Computed values

Within r²SCAN, a Mo5Nb6W(001) slab (space group Immm) (20.3 Å film) is found to have a work function φ of 4.51 eV.
an Al2Pd3Zn2(0001) slab (space group R-3m) (13.6 Å film) was studied in r2SCAN-L (remark: doubtful: it includes the strain energy of another functional's geometry), where its specific surface energy equals 1.14 J m-2.
A (110) film of AuSn (about 15 Å thick) was studied in GGA-PBEsol, where its work function φ equals 4.32 eV.
FePt2Mn (space group Cmmm) was studied in r²SCAN, where its K0 equals 196 GPa.
CsKNa2Se2 (space group P21/m) was studied in r²SCAN, where its harmonic mean of the directional hole effective masses equals 1.278 mₑ.
Within GGA-PBEsol, the point defect Ni_Pt in CuPdPtSn (space group I-4m2) (1 in 8) is found to have a substitution energy E_sub of 0.57 eV.
The neutral point defect Pt_Zn in Fe2Pt9Zn (space group P4/mmm) (48-atom cell, from the pure elements) was studied in SevenNet-0 (machine-learned potential), where its E_form equals 1.76 eV.
Cd2HgPbSe4 (space group I-42m) was studied in r²SCAN, where its conduction-band effective mass equals 0.98 mₑ.